First-principles data

Task: estimate the r²SCAN+rVV10 result for one Sn atom on free-standing pristine monolayer 1H-WS2 (at the transition state for passing through).
Answer: distance from the sheet's mid-plane 1.12 angstrom, electrons lost by Sn according to Bader charge analysis 0.92 e, μ_Sn (Hirshfeld) 0.00 Bohr magnetons, total magnetisation 0 Bohr magnetons, shortest tin–sulfur distance 2.27 angstrom and shortest tin–tungsten distance 2.48 angstrom

Q: What does HSE06 ΔSCF on r²SCAN geometries give for the nearest metal to an H on metal at an O vacancy holding one H (charge +1) in InGaZnO₄ (amorphous, quench rate = 3 K/ps) (remark: not checked against measurements; a learned potential made the glass; without the cell's charged background, about 0.2 eV higher per unit of positive charge; some sites include a lasting rearrangement of the glass)?
A: The mean shift in In 3d core-electron binding energy (ΔCEBE) across 5 sites where the atom is indium, measured from that element's average in the defect-free film is 0.20 eV, the lowest In 3d binding energy shift among 5 In sites with respect to the In average in the defect-free film is -0.30 eV, the In 3d chemical shift with respect to the average In 3d binding energy in the defect-free film, highest of 5 sites where that atom is indium is 0.74 eV, the mean shift in Zn 2p core-electron binding energy (ΔCEBE) across 7 sites where the atom is zinc, measured from that element's average in the defect-free film is 0.25 eV, the lowest Zn 2p binding energy shift among 7 Zn sites with respect to the Zn average in the defect-free film is -0.12 eV and the Zn 2p chemical shift with respect to the average Zn 2p binding energy in the defect-free film, highest of 7 sites where that atom is zinc is 0.73 eV.

Task: estimate the transition-state theory on rev-vdW-DF2//r²SCAN+rVV10 result for tricarbonyl(2,3-dimethylbutadiene)ruthenium adsorbed on amorphous Si3N4 with 4.3 NH2 and 4.3 NH per nm² (1.16 nm² cell, gas at 10 Pa) (remark: not checked against measurements; one patch of a glass that a learned potential made; the slab has a lower form).
Answer: log10(equilibrium coverage) of the molecularly adsorbed species at 250 °C, as a fraction of sites and with reactions neglected -8.4

Q: What does r²SCAN+rVV10 give for wurtzite AlN with 8.33% Ca and 8.33% Ti on the cation sublattice ((0001) film, -2% biaxial strain, one Al₄₀Ca₄Ti₄N₄₈ SQS)?
A: The density ρ is 3.396 g/cm^3, the effective frequency of polar phonons polarised perpendicular to c is 649 cm^-1 and the effective polar phonon frequency parallel to c is 568 cm^-1.

Q: What does rev-vdW-DF2 give for the band of the O-H stretch of OH bonded to three La (8 modes per cell) on hydroxyl-terminated hexagonal La₂O₃(0001) with a surface OH density of 10.0 nm⁻² (lateral cell size 1.2 nm²) (remark: one of several forms of this termination)?
A: The average length of the bonds undergoing the stretching vibration is 0.972 angstrom.

Q: What does r²SCAN + T-matrix and Boltzmann transport give for the point defect Bi_Ga in zinc-blende gallium arsenide [F-43m, No. 216] (charge q = 0, n_def = 1×10²⁰ cm⁻³) (remark: this method missed its lab check)?
A: The lattice contribution to the thermal conductivity at 200 K is 24.8 W/(m K), the lattice contribution to the thermal conductivity at 400 K is 15.0 W/(m K) and the lattice contribution to the thermal conductivity at 600 K is 10.8 W/(m K).

Q: What does RPBE give for vacancy-mediated tungsten diffusion on the ruthenium sublattice in hcp ruthenium [P6₃/mmc, No. 194] (path: the lowest for long-range travel) (remark: a rival form or path lies close; the same calculation in PBEsol missed its lab check)?
A: The lowest principal component of the activation elastic dipole tensor, transition state minus the orientation average of the ground state (positive if the crystal expands) is 0.9 eV, the middle eigenvalue of ΔP = P_saddle − ⟨P_ground state⟩, with ⟨ ⟩ the average over orientations (positive for lattice expansion) is 6.2 eV and the ΔP_max, largest principal elastic dipole of the transition state after subtracting the orientation-averaged ground-state dipole (positive for dilatation of the crystal) is 9.7 eV.

Task: estimate the DFT-PBEsol result for the band of the skeletal bend at Si bonded to C and three O (mixed with the skeletal bend at C bonded to two C and Si; skeletal bend at CH bonded to two C; one mode per cell) at the reacting site after the step O-H* + SiPh(OMe)3 → O-SiPh(OMe)2* + MeOH on α-cristobalite SiO2(101) with 4.9 single silanols per nm² (1.6 nm² cell) (remark: such values missed their lab check in r2SCAN+rVV10; the product may have lower forms).
Answer: harmonic frequency ω 476 cm^-1